Calculations on the reaction SiH3N(CH3)2* → N(CH3)2* + SiH3* on Si-terminated Mo3Si(110) precovered with 3.7 N(CH3)2 per nm² (1.35 nm² surface supercell) with harmonic transition-state theory on rev-vdW-DF2 (remark: this method missed its lab check on clean surfaces' barriers; the layer rearranges into a higher form than its reference, and a lower one may exist; the search may have missed a lower arrangement of the layer; any barrier to entering the layer is left out; may be too fast, as any rise to the separated fragments isn't counted) yield a decadic logarithm of the reactive sticking coefficient at 300 °C in the absence of blocking by the layer of -7.9.
Calculations on the gas-phase silylation TS for Mo(CH2CHCH2)4 + SiH4 → Mo(CH2CHCH2)3(SiH3) + CH3CHCH2 (reaction path with spin multiplicity 1) with ωB97X-D3(BJ) yield an abs(ν_imag) of 704 cm^-1, a length of the extra molybdenum-hydrogen bond connecting the two reaction partners of 1.69 Å, a Mayer bond order of the additional Mo–H bond between the two reactants of 0.46, a length of the extra carbon-silicon bond connecting the two reaction partners of 2.61 Å, a Mayer bond order of the additional C–Si bond between the two reactants of 0.16 and a sum of Hirshfeld atomic charges Σq over the fragment from reactant 1 of 0.11 e.
Calculations on a cluster of 4 Mn atoms on the bare RuO2(110) surface (prior to any reaction with the substrate) with PBEsol (remark: the same calculation in r2SCAN+rVV10 missed its lab check; rests on an intact structure that is metastable against reacting with the surface; the slab's magnetism may be an artefact) yield an energy change on going from the flat-lying to the heaped or upright form of 1.04 eV.
Calculations on the Ir(111)/Pca2_1-Hf0.5Zr0.5O2(111)/Ir(111) junction in short circuit (6 cation planes thick, ordered alloy, fcc Ir strained to fit the film, abrupt single-domain model, polarization counted from cubic fluorite, with 1 O removed for each outermost cation at its top interface, polarized away from the top interface) with LDA on r2SCAN+rVV10 geometries (remark: not checked against measurements) yield a top-interface CBO shift from the stoichiometric-interface value of -0.44 eV.